1. shorted metal-ferroelectric-metal structure of Pca2_1 HfO2(001) with Mo(110) as top and bottom electrodes, 8 cation planes thick, bcc Mo strained to fit the film, abrupt single-domain model, polarization counted from cubic fluorite, with 1/2 O added for each outermost cation at its top interface, polarized away from the top interface: TASK on r²SCAN+rVV10 geometries (remark: not checked against measurements) Ez in the film (+z along the out-of-plane polarization) 3.6 MV/cm
2. a shorted capacitor of polar (Pca21) Hf0.5Zr0.5O2 (111) between Pt(111) electrodes, 8 cation planes thick, ordered alloy, fcc Pt strained to fit the film, abrupt single-domain model, polarization counted from cubic fluorite: TASK on r²SCAN+rVV10 geometries (remark: not checked against measurements; an electrode reconstructed) Ez in the film (+z along the out-of-plane polarization) -0.2 MV/cm
3. short-circuited RhAl(110)/HfO2(001)/RhAl(110) capacitor with a ferroelectric Pca2_1 film, thickness 8 cation planes, CsCl-structured RhAl strained in plane to the ferroelectric, atomically sharp interfaces, monodomain, polarization with respect to the cubic fluorite phase: RPBE on r²SCAN+rVV10 geometries (remark: not checked against measurements) Ez in the film (+z along the out-of-plane polarization) 3.6 MV/cm
4. polar o-phase (Pca21) Hf0.5Zr0.5O2 (001) layer between two grounded Si-terminated CoSi2 (001) contacts, 8 cation planes thick, ordered alloy, fluorite-type CoSi2 strained to fit the film, abrupt single-domain model, polarization counted from cubic fluorite, with 1/2 O added for each outermost cation at its top interface, polarized away from the top interface: PBEsol on r²SCAN+rVV10 geometries (remark: not checked against measurements; the electrode is strained by up to 5.1%) Ez in the film (+z along the out-of-plane polarization) -4.2 MV/cm
5. a shorted capacitor of monoclinic (P21/c) Hf0.5Zr0.5O2 (001) between Rh(110) electrodes, 8 cation planes thick, ordered alloy, clamped to the polar phase's lattice, twofold axis a along the polar phase's long axis, fcc Rh strained to fit the film, abrupt single-domain model: RPBE on r²SCAN+rVV10 geometries (remark: not checked against measurements) out-of-plane E-field magnitude inside the film 0.2 MV/cm
6. a shorted capacitor of polar (Pca21) HfO2 (001) between W(110) electrodes, 8 cation planes thick, bcc W strained to fit the film, abrupt single-domain model, polarization counted from cubic fluorite, with 1/2 O added and 1/2 H added for each outermost cation at its top interface, polarized toward the top interface: TASK on r²SCAN+rVV10 geometries (remark: not checked against measurements) Ez in the film (+z along the out-of-plane polarization) 1.6 MV/cm
7. MFM capacitor at V = 0 (film: Pca21 HfO2 (001), both electrodes: TiN (111) with Ti termination), 8 cation planes thick, rock-salt TiN strained to fit the film, abrupt single-domain model, polarization counted from cubic fluorite, with 1/2 O removed and 1/2 N added for each outermost cation at its top interface, polarized toward the top interface: TASK on r²SCAN+rVV10 geometries (remark: not checked against measurements; a band edge is near the Fermi level in r2SCAN+rVV10, so carriers may spill into the film) Ez in the film (+z along the out-of-plane polarization) -6.5 MV/cm
8. shorted metal-ferroelectric-metal structure of Pca2_1 HfO2(111) with Ru(0001) as top and bottom electrodes, single-domain film of 8 cation planes, atomically sharp contacts to hcp ruthenium strained to match it, polarization with respect to the cubic fluorite phase: TASK on r²SCAN+rVV10 geometries (remark: not checked against measurements) Ez in the film (+z along the out-of-plane polarization) 1.3 MV/cm
9. shorted Hf0.5Zr0.5O2-based FeCAP (Pca21 phase, (111) orientation) with Ir(111) electrodes, 6 cation planes thick, ordered alloy, fcc Ir strained to fit the film, abrupt single-domain model, polarization counted from cubic fluorite, with 1/2 O removed and 1/2 N added for each outermost cation at its top interface, polarized toward the top interface: r²SCAN+rVV10 (remark: not checked against measurements) Ez in the film (+z along the out-of-plane polarization) -2.4 MV/cm
10. MFM capacitor at V = 0 (film: Pca21 HfO2 (001), both electrodes: WN (0001) with W termination), thickness 8 cation planes, NiAs-structured WN strained in plane to the ferroelectric, atomically sharp interfaces, monodomain, polarization with respect to the cubic fluorite phase: LDA on r²SCAN+rVV10 geometries (remark: not checked against measurements; the electrode is strained by up to 6.7%) Ez in the film (+z along the out-of-plane polarization) 2.7 MV/cm
11. shorted Hf0.5Zr0.5O2-based FeCAP (Pca21 phase, (001) orientation) with Nb(001) electrodes, thickness 8 cation planes, chemically ordered alloy, bcc-Nb strained in plane to the ferroelectric, atomically sharp interfaces, monodomain, polarization with respect to the cubic fluorite phase: r²SCAN+rVV10 (remark: not checked against measurements) Ez in the film (+z along the out-of-plane polarization) -1.9 MV/cm